With LDA, we obtain for triclinic Ga<sub>6</sub>AlInO<sub>12</sub> (gallium aluminum indium oxide) in P1 (remark: doubtful: the cell and its end members may not have kept one structure) an energy of mixing from Ga3AlO6 and Ga3InO6 in the Cm structure of -1.399 meV/atom.